{"formula": "Ni3Sn2", "sg": "R-3m", "case": "(10-11) surface, 13.2 Å film", "xc": "HISS", "density of states within about 0.2 eV of the Fermi level [states/eV per atom]": 0.427}
{"formula": "intermetallic Mg4Pt3", "sg": "R-3m", "case": "(0001) surface, 7.1 Å film", "xc": "r²SCAN+SOC", "surface energy [J/m²]": 0.99}
{"formula": "YFePdSi2 (yttrium iron palladium silicide)", "sg": "I-4m2", "xc": "DFT-PBEsol", "density of states within about 0.4 eV of the Fermi level [states/eV per atom]": 0.606}
{"formula": "MgRh6Si4", "sg": "P-6m2", "case": "Ge substituting for Si (9-fold site), 1 in 12", "xc": "DFT-r2SCAN", "substitution energy [eV]": 1.01}
{"formula": "chalcopyrite copper indium diselenide", "sg": "I-42d", "case": "Be_Cu defect, 25% Be", "xc": "DFT-r2SCAN", "lattice constant a [Å]": 5.827, "lattice constant c [Å]": 11.53, "mean distance from the doped site to its 4 nearest neighbours [Å]": 2.267, "change in volume per atom [%]": -0.434}
{"formula": "CsK3Cu2P2", "sg": "Pm", "case": "neutral Cs vacancy, 32-atom cell", "xc": "DFT (LDA)", "remark": "doubtful", "net spin moment of the cell [μB]": 0.000, "largest spin moment on one atom [μB]": 0.000}
{"formula": "Ta3TeI7", "sg": "P63mc", "case": "sheet, 1 layer", "xc": "r²SCAN+D3(BJ)", "cleavage energy [J/m²]": 0.30}
{"formula": "LiFeTi2O6 (lithium iron titanium oxide)", "sg": "R3", "case": "neutral Li_Ti defect (6-fold site), 40-atom cell", "xc": "DFT-r2SCAN", "remark": "not the ground state", "mean outward shift of the defect site's first shell of neighbours [Å]": 0.150, "largest shift of a host atom [Å]": 0.208}
{"formula": "intermetallic Pt4PdCu4", "sg": "I4/mmm", "case": "neutral H_i defect, 27-atom cell", "xc": "SCAN+rVV10", "density of states within about 0.4 eV of the Fermi level [states/eV per atom]": 0.706}
{"formula": "K2 S3 Se1 Sr1 Zn2", "sg": "Cm", "xc": "PBEsol+D3(BJ)", "remark": "doubtful: it includes the strain energy of another functional's geometry", "energy of mixing from K2SrZn2S4 and K2SrZn2Se4 in the C2/m structure [meV/atom]": -3.196}
{"formula": "intermetallic Ba2PtZn3Ga4", "sg": "P-4m2", "case": "neutral V_Ga defect (site 2 of 3), 30-atom cell", "xc": "DFT-r2SCAN", "mean outward shift of the defect site's first shell of neighbours [Å]": 0.047, "largest shift of a host atom [Å]": 0.298}
{"formula": "sanmartinite (zinc tungstate)", "case": "As_W defect, 1 in 4", "xc": "DFT-PBEsol", "substitution energy [eV]": 5.84}
{"formula": "intermetallic SrPtZn", "sg": "Pnma", "case": "Cd_Zn defect, 25% Cd", "xc": "optB88-vdW", "density of states within about 0.4 eV of the Fermi level [states/eV per atom]": 0.348}
{"formula": "Ca1 O8 S2 Sr1", "sg": "P-3m1", "case": "F_O defect (1-fold site), 1 in 24", "xc": "PBE0", "theoretical gap between filled and empty levels [eV]": 3.644, "net spin moment of the cell [μB]": 1, "largest spin moment on one atom [μB]": 0.231}
{"formula": "half-Heusler VRuSb", "case": "(110) surface, 6.3 Å film", "xc": "DFT-HSE06", "electron affinity [eV]": 4.22}
{"formula": "SnSi6C", "sg": "P1", "case": "neutral Si-on-C antisite, 32-atom cell, from the pure elements", "xc": "DFT-r2SCAN", "formation energy [eV]": -0.82}
{"formula": "C1 Si1 Ti3", "case": "slab cut parallel to the (001) plane, about 12 Å thick (on the ordered crystal's own axes), with Hf for the outermost Ti", "xc": "DFT-PBEsol", "work function [eV]": 3.97}
{"formula": "V3Mo", "sg": "Cmcm", "case": "(010) surface, 8.4 Å film", "xc": "DFT-r2SCAN", "surface energy [J/m²]": 2.72}
{"formula": "Ba3 In2 O5 Se1", "sg": "P4/mmm", "case": "neutral Ba_i defect, 33-atom cell", "xc": "vdW-DF3-opt2", "theoretical widest gap near the Fermi level [eV]": 0.885, "theoretical gap between filled and empty levels [eV]": 0.078}
{"formula": "WV2IrO8 (tungsten vanadium iridium oxide)", "sg": "Imm2", "xc": "DFT-r2SCAN", "remark": "doubtful", "bulk modulus [GPa]": 248}
{"formula": "Cd1 O8 Si2 Zn3", "sg": "Imm2", "xc": "DFT-HSE06", "theoretical widest gap near the Fermi level [eV]": 3.445, "theoretical gap between filled and empty levels [eV]": 3.445}
{"formula": "Al5 As2 P3", "sg": "C2", "case": "neutral V_As defect, 30-atom cell", "xc": "DD-r²SCANH", "theoretical gap between filled and empty levels [eV]": 1.014, "net spin moment of the cell [μB]": 1, "largest spin moment on one atom [μB]": 0.065}
{"formula": "C15 ZrCr2", "sg": "Fd-3m", "case": "W substituting for Zr, 1 in 8", "xc": "r²SCAN+rVV10", "remark": "doubtful: it includes the strain energy of another functional's geometry", "substitution energy [eV]": 0.20}
{"formula": "Cl4 Cs2 I2 Pd1", "sg": "I4/mmm", "case": "neutral I_Cl defect, 36-atom cell", "xc": "DFT-HSE06", "theoretical widest gap near the Fermi level [eV]": 1.358, "theoretical gap between filled and empty levels [eV]": 1.358}